DFT results

According to DFT-LDA, Ge1 N6 Si2 Zn3 (space group C2/m) (remark: doubtful: it includes the strain energy of another functional's geometry) has an alloy formation enthalpy from the R-3m parent compounds ZnSiN2 and ZnGeN2 of 10.50 meV/atom.